Calculations on SiO2 (C2, monoclinic) with PBE (remark: doubtful) yield a hole mass (harmonic mean over directions) of 3.697 m_e.
With LDA+U, we obtain for FeOCl-type TiNBr ((001) plane strained biaxially by +1.5%) (remark: doubtful) a hole mass (harmonic mean over directions) of 0.342 m_e.
With GLLB-SC, we obtain for ordered ScGa0.5Al0.5O3 (P-6m2, hexagonal) (at a pressure of 8 GPa) a hole mass (harmonic mean over directions) of 1.333 m_e.
Calculations on AlN (F-43m, cubic) with PBE (remark: doubtful) yield a hole mass (harmonic mean over directions) of 0.646 m_e.
Calculations on Mo4SSe6Te (Pm) with GLLB-SC yield a hole mass (harmonic mean over directions) of 1.094 m_e.
With LAK, we obtain for MgSe (P63mc, hexagonal) (with the lattice vectors of MgS) a hole mass (harmonic mean over directions) of 0.684 m_e.
With WC, we obtain for Ba2In2O5 (Ima2, orthorhombic) (+2% [100] uniaxial strain) (remark: doubtful) a hole mass (harmonic mean over directions) of 0.719 m_e.
With PBE+D3(BJ), we obtain for PbSnO2 (P4mm, tetragonal) (+2% [001] uniaxial strain) a hole mass (harmonic mean over directions) of 1.889 m_e, an energy relative to the unstrained cell of 0.383 meV/atom and a uniaxial stress, positive in tension of 0.547 GPa.
Calculations on a sheet of In2ClBr (+2% biaxial strain in its plane) with r2SCAN yield a hole mass (harmonic mean over directions) of 0.618 m_e, an energy relative to the unstrained cell of 1.877 meV/atom and a mean in-plane stress, positive in tension of 0.350 N/m.
With WC, we obtain for W2TeO9 (Cmmm, orthorhombic) (strained +4.5% in shear between [100] and [001]) a hole mass (harmonic mean over directions) of 1.765 m_e.
Calculations on orthorhombic MgSiN2 ((001) plane strained biaxially by -0.8%) with PBE yield a hole mass (harmonic mean over directions) of 1.458 m_e, an energy relative to the unstrained cell of 1.809 meV/atom and a mean in-plane stress, positive in tension of -3.248 GPa.
With PBE+D3(BJ), we obtain for ordered InSe0.75S0.25 (P3m1, trigonal) a hole mass (harmonic mean over directions) of 0.141 m_e.
With LAK, we obtain for Ba2ScTaO6 (Pmm2, orthorhombic) (remark: doubtful) a hole mass (harmonic mean over directions) of 1.698 m_e.
With vdW-DF-C09, we obtain for Ba2CaTi3O9 (P4/mmm) a hole mass (harmonic mean over directions) of 1.583 m_e.
Calculations on Li5SbO (F-43m, cubic) with r2SCAN yield a hole mass (harmonic mean over directions) of 0.340 m_e.
Calculations on orthorhombic MgGeN2 ((001) plane strained biaxially by -2%) with r²SCAN+rVV10 yield a hole mass (harmonic mean over directions) of 0.682 m_e.
Calculations on ScAgBr4 (P2/m, monoclinic) (-2.4% [001] uniaxial strain) with GLLB-SC yield a hole mass (harmonic mean over directions) of 1.085 m_e.
Calculations on SiGe5N8 (I-4) (+0.75% biaxial strain in the (001) plane) with PBE (remark: doubtful) yield a hole mass (harmonic mean over directions) of 1.475 m_e.
With mBJ, we obtain for AlBN2 (P3m1) (at 8 GPa) a hole mass (harmonic mean over directions) of 0.901 m_e.
Calculations on ZrSiC2 (P3m1, trigonal) with PBE (remark: doubtful) yield a hole mass (harmonic mean over directions) of 1.196 m_e.
With PBEsol, we obtain for Na2Si2Se5 (Cmcm, orthorhombic) a hole mass (harmonic mean over directions) of 0.901 m_e.
Calculations on WMo3S4Se4 (P3m1) (-1% biaxial strain in the (0001) plane) with r²SCAN+D3(BJ) yield a hole mass (harmonic mean over directions) of 1.050 m_e, an energy relative to the unstrained cell of 3.321 meV/atom and a mean in-plane stress, positive in tension of -2.693 GPa.
With RPBE, we obtain for Li2TaSbO6 (R3) (+1.2% biaxial strain in the (11-20) plane) (remark: doubtful) a hole mass (harmonic mean over directions) of 2.342 m_e.
With mBJ, we obtain for ordered Ga0.25Al0.75N (P3m1, trigonal) a hole mass (harmonic mean over directions) of 0.801 m_e.
Calculations on ordered BaZr0.5Ti0.5O3 (Amm2, orthorhombic) (+1% [100] uniaxial strain) with LDA+U yield a hole mass (harmonic mean over directions) of 1.335 m_e.
With r2SCAN, we obtain for ScAlN2 (P4/mmm) (+1.6% biaxial strain in the (110) plane, other dimensions held) a hole mass (harmonic mean over directions) of 0.329 m_e, an energy relative to the unstrained cell of 7.980 meV/atom and a mean in-plane stress, positive in tension of 8.059 GPa.
With PBE+D3(BJ), we obtain for HfSnS4 (P-3m1, trigonal) (at a pressure of 0.5 GPa) a hole mass (harmonic mean over directions) of 0.675 m_e.
Calculations on RbNaPb2Cl6 (P4/mmm) (at 6 GPa) with LDA yield a hole mass (harmonic mean over directions) of 0.497 m_e.
With PBEsol, we obtain for LuYTa2O8 (C2) a hole mass (harmonic mean over directions) of 1.820 m_e.
With r2SCAN, we obtain for Ca2ZnO3 (P-6m2) a hole mass (harmonic mean over directions) of 1.931 m_e.
With LDA, we obtain for Cs2PbSnI6 (Pmc21) (remark: doubtful: the k-points may have missed a band edge, or a crossing of bands) a hole mass (harmonic mean over directions) of 0.756 m_e.
Calculations on O3-NaCoO2 with PBEsol (remark: doubtful) yield a hole mass (harmonic mean over directions) of 4.250 m_e.